DFT results

* BaZnSi3 (space group I-4m2), on the lattice of BaZnAl3: r²SCAN ρλ along the c-axis 27.15 10⁻¹⁶ Ω m²